First-principles data

formula	system	functional	remark	quadrupole coupling C_Q of ¹⁷O [MHz]	field-gradient asymmetry η
amorphous InGaZnO4	O atom (bonded to 1 Ga and 2 Zn; to 1 In, 1 Ga and 2 Zn without the defect; 3.21 Å from the defect) at an O vacancy holding one H (charge -1; as H on metal; the missing O was bonded to 3 In and 1 Zn; nearest metals Zn at 1.5 Å, Zn at 1.7 Å, Zn at 1.8 Å, Zn at 2.4 Å and Zn at 3.2 Å)	r²SCAN	such values missed their lab check; a learned potential made the glass; metals trap two of the electrons, and in HSE06 such forms are almost never as stable as charge +1; includes a lasting rearrangement of the glass	-4.06	0.62